Calculated properties

Nb4BTe5 in C2/m, monoclinic; r2SCAN; Im ε_inter at ħω = 0.5 eV: 24; Im ε_inter at ħω = 0.75 eV: 19; Im ε_inter at ħω = 1 eV: 20; Im ε_inter at ħω = 1.25 eV: 23; Im ε_inter at ħω = 1.5 eV: 17; Im ε_inter at ħω = 2 eV: 12
Cr2RhB2 in Immm, orthorhombic; r2SCAN; Im ε_inter at ħω = 0.5 eV: 17; Im ε_inter at ħω = 0.75 eV: 23; Im ε_inter at ħω = 1 eV: 20; Im ε_inter at ħω = 1.25 eV: 32; Im ε_inter at ħω = 1.5 eV: 30; Im ε_inter at ħω = 2 eV: 26
Y2IrAgAl4 in Amm2, orthorhombic; r2SCAN; Im ε_inter at ħω = 0.5 eV: 42; Im ε_inter at ħω = 0.75 eV: 28; Im ε_inter at ħω = 1 eV: 21; Im ε_inter at ħω = 1.25 eV: 25; Im ε_inter at ħω = 1.5 eV: 23; Im ε_inter at ħω = 2 eV: 21
Zr3BBi in Cmcm; r2SCAN; Im ε_inter at ħω = 3 eV: 14; Im ε_inter at ħω = 5 eV: 11